DFT results

r2SCAN+D3(BJ) predicts that the TiVRuSn (110) surface in #216 (film thickness 8.9 Å) has a total magnetic moment per atom of 0.75 μB/atom.
r2SCAN gives a thin (10-10)-oriented layer of Rb2LiCrI6 (~14 Å thick, indexed on the ordered crystal's axes, outermost I replaced by Br) a total magnetic moment per atom of 0.30 μB/atom.
TM gives MoWCo3Pt4 in #8 a total magnetic moment per atom of 0.37 μB/atom.
r2SCAN predicts that Pt2Ni3Cu in P4/mmm has a total magnetic moment per atom of 0.48 μB/atom.
HSE06 gives the FeIr2 (11-20) surface in #164 (film thickness 5.3 Å) a total magnetic moment per atom of 1.48 μB/atom.
N12 predicts that U4ReOsAl6 in #164 (remark: doubtful: the cells may differ in a second way, such as a distortion that only some of them made, so their differences needn't come from the stated change) has a total magnetic moment per atom of 0.79 μB/atom.
BLYP gives Sc3Mn2IrSn3 in #38 a total magnetic moment per atom of 0.75 μB/atom.
LDA gives VPd5Cu4 in #123 a total magnetic moment per atom of 0.15 μB/atom.
r2SCAN predicts that SrVAlS4 in #125 has a total magnetic moment per atom of 0.29 μB/atom.
HSE03 gives the FePt5 (10-10) surface in #189 (film thickness 4.1 Å) a total magnetic moment per atom of 1.15 μB/atom.
LDA predicts that MnFeAl in I4mm has a total magnetic moment per atom of 0.00 μB/atom.
HSE06 gives the CuTa2O6 (100) surface in #2 (film thickness 7.3 Å) (remark: not the ground state) a total magnetic moment per atom of 0.11 μB/atom.
HISS gives AlPtNi12Cu2 in #139 a total magnetic moment per atom of 0.67 μB/atom.
r2SCAN predicts that the CoCu (11-20) surface in #166 (film thickness 6.2 Å) has a total magnetic moment per atom of 0.94 μB/atom.
r2SCAN gives MnFe2Ni3 in P4/nmm (remark: doubtful: it relaxed to a cell whose proportions differ from the given one's by over 8%) a total magnetic moment per atom of 1.99 μB/atom.
HSE06 gives the LaVN2 (10-10) surface in #152 (film thickness 16.0 Å) a total magnetic moment per atom of 0.29 μB/atom.
mBEEF predicts that the CoPtZn2 (110) surface in #225 (film thickness 10.4 Å) has a total magnetic moment per atom of 0.40 μB/atom.
PBEsol predicts that V3Fe4Ga in #47 has a total magnetic moment per atom of 0.16 μB/atom.
HSE06 predicts that Co2NiAl in #119 has a total magnetic moment per atom of 0.93 μB/atom.
HSE06 predicts that a (100) film of CrP (about 9 Å thick, with V for the outermost Cr) has a total magnetic moment per atom of 0.58 μB/atom.
N12 predicts that VIr2Te3Se3 in #8 has a total magnetic moment per atom of 0.15 μB/atom.
r2SCAN+D3(BJ) gives a sheet of CuGeO3 in C2/m (2 layers) (remark: not the ground state) a total magnetic moment per atom of 0.20 μB/atom.
HSE06 predicts that the Mn2Ni4Zn3 (110) surface in #12 (film thickness 9.9 Å) has a total magnetic moment per atom of 1.14 μB/atom.
HSE06 predicts that LiGdO2 in Pnma has a total magnetic moment per atom of 1.75 μB/atom.
WC gives the Ca2CoTeO6 (010) surface in #14 (film thickness 8.4 Å) a total magnetic moment per atom of 0.37 μB/atom.
r2SCAN gives the Ni5Cu (101) surface in #123 (film thickness 7.2 Å) a total magnetic moment per atom of 0.59 μB/atom.
PBEsol+SOC predicts that the Fe3Co2Pd (110) surface in #123 (film thickness 3.8 Å) has a total magnetic moment per atom of 2.12 μB/atom.
LDA gives the FePd2Cu (110) surface in #123 (film thickness 7.7 Å) a total magnetic moment per atom of 0.89 μB/atom.
AM05 predicts that the Y2CoMnO6 (010) surface in #14 (film thickness 11.1 Å) has a total magnetic moment per atom of 0.60 μB/atom.
HSEsol predicts that MoCo5 in #189 has a total magnetic moment per atom of 1.42 μB/atom.
optB88-vdW gives the (100) surface of CoPtNi2 in I4/mmm (3.6 Å film) a total magnetic moment per atom of 0.95 μB/atom.
PBEsol+SOC gives CoPdNi2 in #123 a total magnetic moment per atom of 0.80 μB/atom.